Calculated properties

formula; space group; system; method; remark; result
amorphous Ga2O3; -; "Ga atom (bonded to 4 O; 3.42 Å from the defect) at an O vacancy (charge +2; the missing O was bonded to 4 Ga; nearest metals Ga at 2.1 Å, Ga at 2.1 Å, Ga at 2.3 Å, Ga at 2.4 Å and Ga at 3.1 Å)"; HSE06 on r2SCAN geometries; "such values missed their lab check; a learned potential made the glass"; ⁷¹Ga QCC (C_Q) 12.7 MHz
amorphous InGaZnO_x (In/Ga/Zn molar ratio 1/4/1); -; "Ga atom (bonded to 4 O; 3.93 Å from the defect) at interstitial H (charge +1; as a hydroxyl; nearest metals Ga at 2.4 Å, Ga at 2.4 Å, Zn at 2.4 Å, Ga at 2.8 Å and Zn at 3.1 Å)"; HSE06 on r2SCAN geometries; "such values missed their lab check; a learned potential made the glass"; ⁷¹Ga QCC (C_Q) 16.3 MHz
ZnF2(110) with one added ZnF2 unit; -; added Zn atom (originally bonded to 5 F) carrying 1 HCOO (the surface has 1 F fewer), periodic surface cell, 1.65 nm² in area; r2SCAN+rVV10; -; "Bader charge on Zn 1.46 e; net Bader charge of all ligands -0.66 e; outward relaxation of the Zn atom 0.37 Å; length of the shortest bond between Zn and a surface atom 1.86 Å; residual coordination number of the Zn atom to the surface 3"
magnesia; No. 225; N–N complex (N_O–N_O), charge +1, spin 1/2, about D2h symmetry, nucleus: O with 6 Mg at 1.95 to 2.14 Å, 3.16 Å from the atom with the most spin, mean of 4 alike; r2SCAN on HSE06 geometries; this charge is never the stable one; "nuclear quadrupole coupling constant of ¹⁷O 0.60 MHz; N↑ − N↓ in the atom's Voronoi cell -0.001 electrons"
the gas-phase ion-pair formation e⁻ + SiEt(NMe2)2 → SiEt(NMe2)⁻ + NMe2⁺ (rearranged) + e⁻; -; -; PBE0-D3(BJ)//ωB97X-D3(BJ); not checked against measurements; thermochemical reaction threshold ΔE(0 K) 8.16 eV
amorphous In-Ga mixed oxide with a molar In-to-Ga ratio of 1:1; -; "Ga atom (with a share of the trapped electrons; neighbours O at 1.85, 1.87 and 1.94 Å; nearest metal Ga at 2.45 Å; 1.4 Å from the defect) at an O vacancy (charge 0; the missing O was bonded to 3 Ga; nearest metals Ga at 1.4 Å, Ga at 1.9 Å, Ga at 2.3 Å, In at 3.4 Å and Ga at 3.7 Å)"; r2SCAN; "such values missed their lab check; a learned potential made the glass"; "⁷¹Ga QCC (C_Q) 14.0 MHz; ηQ 0.61"
4H-carborundum; No. 186; Al–Cl complex (Al_Si–Cl_C), 4H polytype, charge -1, spin 1/2, on the hexagonal site of C and the quasi-cubic site of Si, about C1 symmetry, nucleus: Si with 3 C at 1.83 to 1.84 Å, 1 Cl at 2.47 Å and 1 Si at 2.63 Å, with the most spin; DD-PBE0 on HSE06 geometries; the isotropic part lacks core polarization; "isotropic HFCC of ²⁹Si -120 MHz; ²⁹Si anisotropic HFCC A_aniso (A∥ = A_iso + 2A_aniso) -43.8 MHz"
amorphous InGaZnO_x (In/Ga/Zn molar ratio 3/1/1); -; "O atom (bonded to 3 In; 3.56 Å from the defect) at an O vacancy (charge +2; the missing O was bonded to 1 In and 2 Ga; nearest metals Ga at 2.1 Å, Ga at 2.2 Å, In at 2.8 Å, In at 3.4 Å and In at 3.5 Å)"; r2SCAN; "such values missed their lab check; a learned potential made the glass"; "electric quadrupole coupling constant C_Q of the O-17 nucleus 4.17 MHz; ηQ 0.46"